Computed values

We ran SevenNet-0 (machine-learned potential) on CaZnFe4O8 [R3m, rhombohedral] and found that its single-crystal elastic constant C44 is 44.06 GPa, its isotropic Poisson ratio (VRH) is 0.327, its longitudinal wave speed cL in a polycrystal is 6.675 km s⁻¹, its isotropic aggregate VS is 3.381 km s⁻¹ and its Debye temperature derived from elastic moduli is 495.5 K.
When VMoSSeTe2 [P3m1, trigonal] is calculated with PBE+D3(BJ), the net spin moment is 0.13 Bohr magnetons per atom.
When Ta2W3Ge5Si5 [Cm, monoclinic] (-3.6% uniaxial strain along [010], other dimensions held) is calculated with r²SCAN, the density of states N(E) averaged over approximately EF ± 0.4 eV is 0.233 states/eV per atom.
When CdHgSTe [P3m1, trigonal] (+2% biaxial strain in the (0001) plane) is calculated with PBE, the energy difference ΔE with respect to the unstrained lattice is 5.052 meV/atom and the mean in-plane stress (negative in compression) is 1.256 GPa.
We ran r²SCAN on HfCrN2 [P4/mmm, tetragonal] and found that its net spin moment is 0.77 Bohr magnetons per atom.
We ran PBE0 on ZnTe [F-43m] (+2.4% biaxial strain in the (001) plane) and found that its calculated band gap is 2.29 eV. Experiment gives unstrained ZnTe (F-43m) a band gap of 2.28 eV (298 K).
When PdPtTe2Se2 [P2/m, monoclinic] (on the lattice of PdNiTe2Se2) is calculated with LDA, the density of states N(E) averaged over approximately EF ± 0.2 eV is 0.427 states/eV per atom.
We ran PET-OMat-S (machine-learned potential) on Pd3Si2 [P-6m2, hexagonal] and found that its formation energy is -0.38 eV atom⁻¹.
When NbP [P-6m2, hexagonal] is calculated with PBE, the formation energy is -1.03 eV atom⁻¹.
We ran r²SCAN on MoCo2Si [Fm-3m] (on the lattice of CrCo2Si) and found that its density of states N(E) averaged over approximately EF ± 0.2 eV is 0.281 states/eV per atom, its mean Fermi velocity ⟨vF⟩ is 3.814 10⁵ m/s, its spin polarization near the Fermi level is 70.94 % and its maximum local spin moment is 1.428 μ_B.
We ran PBE on Ti2TaVSi4 [Pmm2, orthorhombic] (+1.5% biaxial strain in the (001) plane) and found that its atomic volume is 15.0 Å³/atom.
We ran revPBE on PbTiO3 [Pm-3m, cubic] (remark: doubtful) and found that its electron effective mass m* is 0.65 m0.
We ran PBE on ordered WGe0.2Si1.8 [Fmm2, orthorhombic] (-2% biaxial strain in the (001) plane) and found that its atomic volume is 13.4 Å³/atom.
When LaYAl2O6 [P4/mmm, tetragonal] is calculated with LAK, the calculated min. direct gap is 4.189 eV.
We ran r²SCAN on PbCaZrRuO6 [F-43m, cubic] (remark: doubtful: it includes the strain energy of another functional's geometry) and found that its formation energy is -2.35 eV atom⁻¹.
When Li4VO4 [I-4] is calculated with LDA, the atomic volume is 11.9 Å³/atom.
When AgInOS [P3m1, trigonal] is calculated with PW91, the density of states N(E) averaged over approximately EF ± 0.2 eV is 0.422 states/eV per atom and the mean Fermi velocity ⟨vF⟩ is 2.784 10⁵ m/s.
We ran PBEsol on ZrPtGe [F-43m, cubic] and found that its calculated density is 10.36 g/cm³, its mean nearest-neighbour distance is 2.654 Å, its cell length a is 6.128 Å and its average of the 4 shortest interatomic distances from the Zr site is 2.654 Å.
We ran PBE on wurtzite SnC [P63mc, hexagonal] (+1.5% biaxial strain in the (0001) plane, other dimensions held) and found that its mean nearest-neighbour distance is 2.221 Å, its distance from carbon to the closest atom in its first coordination shell is 2.221 Å and its longest C bond length in the first coordination shell is 2.224 Å.
When CdZnSSe [R3m] is calculated with MACE-MPA-0 (machine-learned potential), the atomic volume is 25.0 Å³/atom.
We ran PBE+D3(BJ) on InVAs2Cl2 [Amm2] and found that its density of states N(E) averaged over approximately EF ± 0.2 eV is 0.516 states/eV per atom, its spin polarization near the Fermi level is 18.00 % and its maximum local spin moment is 0.971 μ_B.
When ordered In0.5Al0.5N [P3m1, trigonal] (+1.5% biaxial strain in the (0001) plane, other dimensions held) is calculated with AM05, the hole eff. mass (directional harmonic avg.) is 0.376 m0.
When KNaCr2Se4 [C2/m, monoclinic] (spins alternating (001) planes) is calculated with HSEsol, the net spin moment is 0.00 Bohr magnetons per atom.
We ran LDA on AlBN2 [Pmc21] and found that its electron effective mass m* is 0.70 m0.